With DFT-PBEsol, we obtain for HgGa2S4 [Aem2] an orientationally averaged effective hole mass (harmonic average) of 0.865 mₑ and an energy relative to the ordered I-4 structure of 23.76 meV/atom.
Calculations on Ta$_3$CN$_2$ [Amm2, no. 38] (+2.4% uniaxial strain along [100], other dimensions held) with PET-OMat-S (machine-learned potential) yield a strain energy per atom of 13.00 meV/atom and a σ (uniaxial, tension positive) of 14.32 GPa.
Calculations on BiScO3 [R3c] (-1.5% biaxial strain in the (0001) plane, other dimensions held) with mBJ yield an electron band mass of 0.71 mₑ.
Calculations on ordered Si$_{0.5}$Ge$_{0.5}$ [Imm2, no. 44] with GFN1-xTB (tight binding) yield a shear modulus (VRH average) of 38.78 GPa, an aggregate Young's modulus Y (VRH) of 99.54 GPa, a Voigt-Reuss-Hill Poisson ratio ν$_{VRH}$ of 0.283, an empirically predicted hardness H$_V$ of 5.857 GPa, a longitudinal wave velocity of the polycrystalline aggregate of 5.959 km/s and a polycrystalline transverse sound velocity of 3.277 km/s.